DFT results

Formula  System  Method  Remark  Result
C on Si's site near the interface of nitrided SiO2 on the polar faces of 4H-SiC  1.9 Å into the amorphous SiO2 from interface 2, the C face, (000-1), of 4H-SiC against nitrided SiO2, at a site bonded to 4 O  r2SCAN meta-GGA  one site in one model; the same calculation in HSE06 missed its lab check  Et − Ev (+1/0), 4H-SiC 0.15 eV
vacancy on the Si site near the Al2O3-on-4H-SiC(0001) interface  in 4H-SiC, 4.0 Å from C-face Al2O3/4H-SiC(000-1) interface 2, site coordinated by 4 C  HSE06 hybrid DFT  one site in one model; a metastable level; the defect moves or rebonds away from this site; this method missed its lab check  Et − Ev (+2/+1), 4H-SiC 1.36 eV; depth of the +2/+1 charge transition level below the conduction band edge of 4H-SiC 1.77 eV; (+2/+1) charge transition level above the a-Al2O3 VBM 3.89 eV; EC − Et (+2/+1, a-Al2O3) 1.55 eV